DFT results

Formula  Symmetry  System  Functional  Remark  Result
CoSi2  Fm-3m  free-standing 1.24 nm thick (100) film, 9 atomic layers, both faces Si-terminated, 300 K, current along [011], by projection on atomic spheres  DFT (r2SCAN)  -  ballistic conductance projected onto layer 1 from the top (Si), normalised to the total 10.1 %; ballistic conductance projected onto layer 2 from the top (Co), normalised to the total 20.1 %; ballistic conductance projected onto layer 3 from the top (Si), normalised to the total 3.9 %; ballistic conductance projected onto layer 4 from the top (Co), normalised to the total 14.1 %; ballistic conductance projected onto layer 5 from the top (Si), normalised to the total 3.7 %
NiSi₂  Fm3̄m, #225  substrate-free layer, 0.62 nm thick, parallel to the (111) plane, conduction along [101̄] at 300 K, partitioned by atomic-sphere projection weights, slab of 6 atomic layers cleaved to leave Si 0.78 Å above the underlying Ni plane on each face, ordered array of 8 N adatoms per nm² on the upper face  DFT (r2SCAN)  the adsorbed layer is unstable against desorbing as molecules  ballistic conductance projected onto layer 6 from the top (Si), normalised to the total 5.8 %
W  Im3̄m, #229  free-standing [111] nanowire (d = 0.86 nm), 10 atoms/cell, 300 K, I ∥ wire axis, site-projected within atomic spheres  DFT (r2SCAN)  -  G_undercoordinated/G_total (ballistic) 93.0 %
AlCo  Pm3̄m, #221  substrate-free layer, 4.99 nm thick, parallel to the (110) plane, thickness 25 ML, temperature 300 K, current direction [001], resolved by atomic-sphere weights  DFT (PBEsol)  -  proportion of the total ballistic conductance G_bal on the Al and Co atoms of plane 13 from the top 3.6 %